| Crystal | System | Method | Remark | Binding energy of the Ru 3d5/2 photoemission line (zero at the Fermi level, calibrated using one measured line) [eV] | XPS chemical shift of Ru 3d5/2 from the substrate component [eV] |
|---|---|---|---|---|---|
| Ru(0001)-(2×2) with 0.25 ML of O in hcp sites | surface Ru atom (bonded to 9 Ru, and to Cl of the adsorbate; 1.2 Å below the adsorbate-free surface's top heavy atom) beside intact adsorbed SiH2Cl2, coverage 0.99 per nm² | PBEsol ΔSCF on r²SCAN+rVV10 geometries | its lab check passed, but had no case like this; at best metastable, as a reacted form is lower | 279.66 | -0.33 |